First-principles data

We ran rev-vdW-DF2 on the band of the O-H stretch of hydrogen-bonded OH bonded to two Al (one mode per cell) on a-Al2O3 (7.2 OH/nm²) (cell area 1.1 nm²) (remark: not checked against measurements; one small patch, and a learned potential made the glass) and found that its IR intensity per cell with the field normal to the surface is 61 km/mol.

When an O atom (neighbours Ga at 1.88 Å (which has 3 O), Ga at 1.92 Å (5 O), Ga at 1.93 Å (5 O); 2.9 Å from the defect) at an O vacancy (charge +1; the missing O was bonded to 3 Ga; nearest metals Ga at 1.8 Å, Ga at 1.9 Å, Ga at 2.2 Å, Ga at 3.4 Å and Ga at 3.5 Å) in a-Ga2O3 is calculated with r2SCAN meta-GGA (remark: not checked against measurements; a learned potential made the glass; this form is never the stable one in HSE06), the A_iso(¹⁷O) is -59.8 MHz, the smallest-magnitude principal component of the oxygen-17 hyperfine interaction is -45.6 MHz, the ¹⁷O HFC tensor principal value of intermediate magnitude is -45.9 MHz and the principal ¹⁷O HFCC (largest in magnitude) is -87.9 MHz.

We ran LAK on r2SCAN geometries on a Zn atom (bonded to 4 O; 1.97 Å from the defect) at an O vacancy (charge +2; the missing O was bonded to 1 In, 1 Ga and 1 Zn; nearest metals Zn at 2.0 Å, In at 2.3 Å, Ga at 2.9 Å, Zn at 3.2 Å and Ga at 3.3 Å) in low-density amorphous InGaZnO4 (4.75 g/cm³) (remark: such values missed their lab check; a learned potential made the glass) and found that its C_Q (e²qQ/h) of ⁶⁷Zn is 26.8 MHz.

We ran harmonic transition-state theory on optB88-vdW//rev-vdW-DF2 on SiCl3CH2CHCH2* → CH2CHCH2* + SiCl3* on Si-terminated RhSi(011) (MnP-type, b < a < c) (remark: the same calculation in rev-vdW-DF2 missed its lab check on barriers) and found that its log10(k_f/s⁻¹) at 200 °C is -0.1, its log10(k_f/s⁻¹) at 300 °C is 2.4, its log10(k_f/s⁻¹) at 400 °C is 4.1, its log10 of the reverse rate constant in s⁻¹ at 300 °C, per site at unit coverages is -4.6 and its log10 of the reactive sticking coefficient at 300 °C is -6.5.